Calculated properties

We ran r2SCAN meta-GGA on the recoil ejection of Br from the surface of (100) silicon substrate, originally bare with buckled dimers in a p(2×2) pattern, that has taken up 13.5 × 10¹⁴ Br atoms cm⁻² (outermost Br coordinated to 1 Si of the surface, kicked straight out along the normal, lateral cell area 1.18 nm², 0 K) and found that its pre-kick Br-Si surface-attachment bond length is 2.21 Å and its QTAIM charge of the kicked Br atom prior to the kick is -0.64 e.